At the harmonic transition-state theory on rev-vdW-DF2 level, SiH₂CH₂CHCH₂ dissociation into CH₂CHCH₂ and SiH₂ on the Si-terminated (011) surface of MnP-type RhSi (lattice axes b < a < c) (remark: this method missed its lab check on barriers; no saddle, as the path falls straight to the products) shows a base-10 logarithm of the forward reaction rate constant in s⁻¹ at 200 °C of 9.3, a base-10 logarithm of the forward reaction rate constant in s⁻¹ at 300 °C of 10.2, a base-10 logarithm of the forward reaction rate constant in s⁻¹ at 400 °C of 10.8 and a log10 of the reverse rate constant in s⁻¹ at 300 °C, per site at unit coverages of 9.4. At the harmonic transition-state theory on r2SCAN+rVV10//rev-vdW-DF2 level, the reaction CH2NH2* → CH2* + NH2* on Si-terminated NiSi2(111) (remark: the same calculation in rev-vdW-DF2 missed its lab check on barriers) shows a base-10 logarithm of the forward reaction rate constant in s⁻¹ at 200 °C of 2.7, a base-10 logarithm of the forward reaction rate constant in s⁻¹ at 300 °C of 4.5, a base-10 logarithm of the forward reaction rate constant in s⁻¹ at 400 °C of 5.7 and a log10 of the reverse rate constant in s⁻¹ at 300 °C, per site at unit coverages of 0.3. According to harmonic transition-state theory on RPBE//rev-vdW-DF2, Al(CH₃)₂F(ads) → Al(CH₃)₂(ads) + F(ads) on CoAl(110) with mixed Al/Co termination has a base-10 logarithm of the forward reaction rate constant in s⁻¹ at 200 °C of 7.6, a base-10 logarithm of the forward reaction rate constant in s⁻¹ at 300 °C of 8.6, a base-10 logarithm of the forward reaction rate constant in s⁻¹ at 400 °C of 9.3, a log10 of the reverse rate constant in s⁻¹ at 300 °C, per site at unit coverages of 11.7 and a log10 of the reactive sticking probability at 300 °C of -5.2. At the harmonic transition-state theory on rev-vdW-DF2 level, the reaction Ni(CH3CH(CH2)CH3)Cl* → NiCl* + CH3CH(CH2)CH3* on Al/Ni-terminated NiAl(110) (remark: this method missed its lab check on barriers) shows a base-10 logarithm of the forward reaction rate constant in s⁻¹ at 200 °C of 5.7, a base-10 logarithm of the forward reaction rate constant in s⁻¹ at 300 °C of 6.9, a base-10 logarithm of the forward reaction rate constant in s⁻¹ at 400 °C of 7.8 and a log10 of the reverse rate constant in s⁻¹ at 300 °C, per site at unit coverages of 11.0.